First-principles data

pristine Ni(111), ordered monolayer of the carboxylic acid C13H10O2 (R-COOH → RCOO* + ½ H2, R = biphenyl-4-yl), molecules packed at 3.85 per nm², 2 to a cell
functional: BEEF-vdW on rev-vdW-DF2 geometries
remark: this kind of calculation missed its lab check; such changes were mostly too negative
coating-induced work function change: -1.34 eV